| Crystal | Symmetry | Theory | Bulk modulus [GPa] |
|---|---|---|---|
| ScHfCoRu | P4mm | r²SCAN | 148 |
| CeHf7O16 | P1, triclinic | r²SCAN | 212 |
| Mo2Ir3Zn | P4/mmm, tetragonal | r²SCAN | 284 |
| ZnCo2S4 | Fd-3m | r²SCAN | 117 |